First-principles data

C$_{7}$H$_{15}$NaO$_{7}$Te [P2$_{1}$]
functional: r2SCAN+rVV10
E$_{f}$: -0.64 eV/atom

La$_{2}$CuRhO$_{6}$ [P$\bar{1}$]
functional: r2SCAN+U
E$_{f}$: -2.40 eV/atom

Mg$_{2}$FeRh$_{5}$Si$_{2}$ [P4/mbm]
functional: r2SCAN
E$_{f}$: -0.64 eV/atom

Mn2Sb3O6Cl [P2/c]
functional: r2SCAN+U+rVV10
E$_{f}$: -1.67 eV/atom

Ca$_{2}$Pd$_{3}$Al$_{4}$Si [P$\bar{4}$m2]
functional: r2SCAN
E$_{f}$: -0.68 eV/atom

Ba$_{2}$YbSeO$_{6}$ [Fm$\bar{3}$m]
functional: r2SCAN
E$_{f}$: -2.41 eV/atom

Mn$_{6}$Rh$_{5}$Au [Immm]
functional: r2SCAN
E$_{f}$: -0.42 eV/atom

CuRu$_{3}$O$_{12}$ [R3c]
functional: r2SCAN+U
E$_{f}$: -0.78 eV/atom

CsTlTcCl6 [P-31c]
functional: r2SCAN+rVV10
E$_{f}$: -1.40 eV/atom

BiPd$_{2}$O$_{4}$ [I4$_{1}$/a]
functional: r2SCAN
E$_{f}$: -0.86 eV/atom

C14H16O8S [P21]
functional: r2SCAN+rVV10
E$_{f}$: -0.42 eV/atom

BaUTaO6 [P-31c]
functional: r2SCAN+U
E$_{f}$: -3.42 eV/atom

Fe$_{3}$W$_{4}$N$_{8}$ [C2/m]
functional: r2SCAN
E$_{f}$: -0.39 eV/atom

LaCoIn [Pnma]
functional: r2SCAN
E$_{f}$: -0.23 eV/atom

Na$_{3}$TmY$_{2}$S$_{6}$ [C2/m]
functional: r2SCAN
E$_{f}$: -2.15 eV/atom

Tl2GeF6 [P-3m1]
functional: r2SCAN
E$_{f}$: -2.46 eV/atom